{"compound": "LaSeF(10-12) on top of tetragonal BaTiO3(110), coincidence cell 2", "method": "r2SCAN+rVV10 with HSE06 band edges", "valence-band offset (LaSeF minus BaTiO3) [eV]": 1.93, "conduction-band offset (LaSeF minus BaTiO3) [eV]": 1.09}
{"compound": "F-43m BN(110) on R-3m AgScO2(0001)", "method": "r2SCAN+rVV10 with HSE06 band edges", "valence-band offset (BN minus AgScO2) [eV]": -2.53, "conduction-band offset (BN minus AgScO2) [eV]": -0.264}
{"compound": "InGaAs2(100) [zincblende (110)] on top of CuAlSe2(101)", "method": "r2SCAN+rVV10 with HSE06 band edges", "valence-band offset (InGaAs2 minus CuAlSe2) [eV]": 0.393, "conduction-band offset (InGaAs2 minus CuAlSe2) [eV]": -1.36}
{"compound": "ZnTe(100) on top of BaZnO2(01-12)", "method": "r2SCAN+rVV10 with HSE06 band edges", "valence-band offset (ZnTe minus BaZnO2) [eV]": 2.20, "conduction-band offset (ZnTe minus BaZnO2) [eV]": 0.258}